DFT results

- α-quartz SiO2 (P3221), Zr on Si's site next to interstitial H, charge 0, spin 1/2, about C1 symmetry, nucleus: Si with 4 O at 1.61 to 1.62 Å, 4.93 Å from the atom with the most spin: DD-PBE0 on HSE06 geometries (remark: this charge is never the stable one; the isotropic part lacks core polarization) ²⁹Si isotropic hyperfine coupling constant -14.3 MHz, anisotropic HF interaction constant b for ²⁹Si (defined by A∥ = a + 2b) -0.81 MHz
- elemental silicon (Si), In$_{\mathrm{Si}}$–B$_{\mathrm{Si}}$, charge -1, spin 1/2, about C3v symmetry, nucleus: Si with 1 B at 2.04 Å and 3 Si at 2.39 Å, 2.04 Å from the atom with the most spin, mean of 3 alike: r²SCAN on HSE06 geometries (remark: the isotropic part lacks core polarization) ²⁹Si isotropic hyperfine coupling constant 12.3 MHz, anisotropic HF interaction constant b for ²⁹Si (defined by A∥ = a + 2b) -0.95 MHz
- zircon-type hafnium(IV) silicate, Va$_{\mathrm{Hf}}$ defect, charge -3, spin 1/2, about Cs symmetry, nucleus: Si with 4 O at 1.58 to 1.66 Å, 3.24 Å from the atom with the most spin: DD-PBE0 on HSE06 geometries (remark: this charge is never the stable one; the isotropic part lacks core polarization) ²⁹Si isotropic hyperfine coupling constant 0.62 MHz, anisotropic HF interaction constant b for ²⁹Si (defined by A∥ = a + 2b) -0.36 MHz
- 4H-carborundum, H$_{\mathrm{i}}$–Va$_{\mathrm{Si}}$, 4H polytype, charge -1, spin 1, on the hexagonal site of Si, about C3v symmetry, nucleus: Si with 4 C at 1.83 to 1.90 Å, 1.83 Å from the atom with the most spin, mean of 3 alike: PBEsol on HSE06 geometries (remark: the isotropic part lacks core polarization) ²⁹Si isotropic hyperfine coupling constant 9.49 MHz, anisotropic HF interaction constant b for ²⁹Si (defined by A∥ = a + 2b) 0.04 MHz
- Si2N2O (Cmc21), vacancy of N next to a vacancy of Si, charge 0, spin 1/2, about C1 symmetry, nucleus: Si with 1 O at 1.62 Å and 3 N at 1.72 to 1.74 Å, 4.26 Å from the atom with the most spin: r²SCAN on HSE06 geometries (remark: the isotropic part lacks core polarization) ²⁹Si isotropic hyperfine coupling constant 2.26 MHz, anisotropic HF interaction constant b for ²⁹Si (defined by A∥ = a + 2b) -0.16 MHz
- zincblende GeSi, C$_{\mathrm{i}}$ defect, an ordered alloy, charge -1, spin 1/2, about Cs symmetry, nucleus: Si with 4 Ge at 2.38 to 2.40 Å, 5.74 Å from the atom with the most spin, mean of 4 alike: HSE06 hybrid DFT (remark: the isotropic part lacks core polarization) ²⁹Si isotropic hyperfine coupling constant -20.9 MHz, anisotropic HF interaction constant b for ²⁹Si (defined by A∥ = a + 2b) -1.36 MHz
- beta-trisilicon tetranitride (P6$_{3}$/m), P$_{\mathrm{Si}}$–O$_{\mathrm{N}}$, charge -1, spin 1/2, on the N site with 3 Si at a mean 1.73 Å, about C1 symmetry, nucleus: Si with 4 N at 1.73 to 1.75 Å, 2.88 Å from the atom with the most spin: r²SCAN on HSE06 geometries (remark: this charge is never the stable one; the isotropic part lacks core polarization) ²⁹Si isotropic hyperfine coupling constant -32.7 MHz, anisotropic HF interaction constant b for ²⁹Si (defined by A∥ = a + 2b) -2.29 MHz